When Co₂GePd₂Si (No. 187) is calculated with PBEsol (remark: not the ground state), the ΔEf is -0.24 eV atom⁻¹.
We ran PET-OMat-S (machine-learned potential) on alpha-GeSe (No. 62) (remark: doubtful: it includes the strain energy of another functional's geometry) and found that its ΔEf is -0.22 eV atom⁻¹. Experimentally, it has a formation enthalpy of -50.3 kJ/mol (298.15 K, fluorine combustion calorimetry).
We ran r2SCAN on Bi₂GeSb₂Te₇ (No. 156) (remark: doubtful: it includes the strain energy of another functional's geometry) and found that its ΔEf is -0.16 eV atom⁻¹.
When C₂Ge₃Si₄Sn (No. 8) is calculated with PBE, the ΔEf is 0.28 eV atom⁻¹.
We ran PBE on C₆Nb₃Sr (No. 160) and found that its ΔEf is 0.09 eV atom⁻¹.
We ran PBE on BaMoO₈P₂ (No. 164) (remark: doubtful: it includes the strain energy of another functional's geometry) and found that its ΔEf is -2.36 eV atom⁻¹.
We ran WC on C₃PbSi₂ (No. 156) (remark: doubtful: it includes the strain energy of another functional's geometry) and found that its ΔEf is 0.52 eV atom⁻¹.
When Al₇MoPt₃W (No. 149) is calculated with RPBE (remark: doubtful: it includes the strain energy of another functional's geometry), the ΔEf is -0.39 eV atom⁻¹.